Computed values

Formula, Space group, Theory, Rigidity modulus [GPa], Young's modulus E [GPa], experiment
YPtGa, Pnma, r2SCAN, 35, 95, -
YInS3, Pnma, r2SCAN, 21, 58, -
Y3HgTe2, Immm, r2SCAN+rVV10, 34, 86, -
Ni2BaF6, No. 62, r2SCAN+U, 30, 79, -
perovskite AlSc3N, -, r2SCAN, 94, 222, Young's modulus = 249 GPa (cubic)
Sn3InSc2, No. 141, r2SCAN, 42, 105, -
Ge3SbTe6, No. 11, r2SCAN+rVV10, 14, 35, -
ZnYAsO, No. 129, r2SCAN, 39, 101, -
V4MgO10, No. 38, r2SCAN+U, 24, 65, -
wurtz-kesterite copper zinc silicon sulfide, -, r2SCAN, 39, 101, -
Dy6In2C, Fm-3m, r2SCAN, 44, 106, -
In3MgBa, No. 119, r2SCAN, 28, 68, -